Computed values

Task: estimate the r²SCAN result for B₃PAsSb (P3m1) (+0.8% uniaxial strain along [0001]).
Answer: lattice constant a 3.439 Å, lattice constant c 8.527 Å, density 4.945 g/cm³, mean distance to the nearest neighbour 2.054 Å, shortest distance from Sb to its first shell of neighbours 2.174 Å and longest distance from Sb to its first shell of neighbours 2.299 Å

Q: What does r²SCAN give for spinel ZnGa2O4 (Fd-3m)?
A: The lattice constant a is 8.328 Å, the density is 6.183 g/cm³, the mean distance to the nearest neighbour is 1.976 Å, the shortest distance from Ga to its first shell of neighbours is 1.990 Å and the longest distance from Ga to its first shell of neighbours is 1.990 Å.
As measured, ZnGa2O4 (Fd-3m) has a = 8.37 Å (spinel) and a density of 6.15 g/cm³.

Task: estimate the optB88-vdW result for CaReF6 (R-3m) (on the lattice of SrReF6).
Answer: largest spin moment on one atom 2.491 μB

Q: What does LDA+SOC give for Cd₃ZnTe₄ (P3m1) (remark: doubtful: the gap is so narrow that the bands may be crossed or inverted)?
A: The calculated smallest direct gap is 0.098 eV.